Sc4TiO4 [I4/m], lattice parameters set to Sc4TiN4 values
functional: HSE
calculated energy band gap: 0.0 eV